r2SCAN0 gives Zn3CdHgSeTe4 (Pm, No. 6) a calculated band gap of 1.67 eV.
DFT-LDA gives TlNO2 (thallous nitrite) (P3121, No. 152) a calculated band gap of 1.37 eV.
r²SCAN predicts that intermetallic TiCo (Pnma, No. 62) has a calculated band gap of 0.00 eV. Experimentally, TiCo (Pm-3m) has a band gap of 0 eV (a metal, no gap).
r2SCAN+rVV10 predicts that intermetallic Fe5Co4Pd (P4/m, No. 83) has a calculated band gap of 0.00 eV.
PBEsol+DMFT gives intermetallic NiPt3Cu12 (Im-3m, No. 229) a calculated band gap of 0.00 eV.
N12 predicts that WGeSi (Fmm2) has a calculated band gap of 0.00 eV.
r2SCAN+D3(BJ)-ATM gives intermetallic TiVRhGa (F-43m, No. 216) (remark: doubtful: the gap is so narrow that the bands may be crossed or inverted) a calculated band gap of 0.13 eV.
HISS predicts that a (010) film of intermetallic IrRhAl4 (≈7-Å-thick layer, indices in the ordered crystal's lattice basis) has a calculated band gap of 0.00 eV.